Calculated properties

With r2SCAN, we obtain for ScIn3Te6 (R3) an electronic permittivity by r2SCAN of 15.90.
Calculations on cubic Sn6SiO8 (F-43m) with r2SCAN yield an electronic permittivity by r2SCAN of 5.02.